Computed values

formula & symmetry & functional & calculated band gap [eV] \\
\hline
C$_2$F$_6$Hg$_2$O$_6$S$_2$ & P-1 & HSE06+D3(BJ) & 5.02 \\
Nb$_4$SiC$_5$ & R3m & MS1 & 0.00 \\
Rb$_2$AgNbO$_4$ & I-42m & HSE06 & 3.31 \\
HfTiAg & I4mm & LAK & 0.00 \\